DFT results

Q: What does MS-B86bl give for LaNi₃Cu₂ [P6/mmm, #191]?
A: The density of states within about 0.2 eV of the Fermi level is 0.597 states/eV per atom.

Task: estimate the r2SCAN+rVV10 result for ZrTiTe4 [P2/m] (-1.2% biaxial strain in the (100) plane) (remark: doubtful).
Answer: density of states within about 0.2 eV of the Fermi level 0.302 states/eV per atom

Task: estimate the HISS result for HfZr₂Ru₃ [P4/mmm, #123].
Answer: density of states within about 0.2 eV of the Fermi level 0.145 states/eV per atom

Task: estimate the r2SCAN+D3(BJ)-ATM result for BaLaZr₂O₅ [P4/mmm, #123].
Answer: density of states within about 0.2 eV of the Fermi level 0.202 states/eV per atom

Task: estimate the DFT (LDA) result for SnTiSSe3 [P3m1].
Answer: density of states within about 0.2 eV of the Fermi level 0.159 states/eV per atom

Task: estimate the HSE12s result for LaAu₂Zn₂B [P4/mmm, #123].
Answer: density of states within about 0.2 eV of the Fermi level 0.519 states/eV per atom

Task: estimate the DFT (PBEsol) result for AgInAu2 [Pmm2].
Answer: density of states within about 0.2 eV of the Fermi level 0.332 states/eV per atom and mean Fermi velocity 9.996 10⁵ m/s

Task: estimate the TM result for NbMoSi [Ima2, #46].
Answer: density of states within about 0.2 eV of the Fermi level 0.820 states/eV per atom

Task: estimate the DFT (r2SCAN) result for Ta3V2CN4 [P3m1].
Answer: density of states within about 0.2 eV of the Fermi level 0.332 states/eV per atom

Task: estimate the r2SCAN+rVV10 result for Ir3NiSi2 [P-4m2].
Answer: density of states within about 0.2 eV of the Fermi level 0.541 states/eV per atom

Task: estimate the hybrid DFT (HSE06) result for Li₂CdIn [F4̄3m, #216] (in the Li₂IrIn lattice).
Answer: density of states within about 0.2 eV of the Fermi level 0.187 states/eV per atom and mean Fermi velocity 13.84 10⁵ m/s

Task: estimate the WC result for TaTiMo₂ [C2/m, #12].
Answer: density of states within about 0.2 eV of the Fermi level 1.115 states/eV per atom and mean Fermi velocity 4.502 10⁵ m/s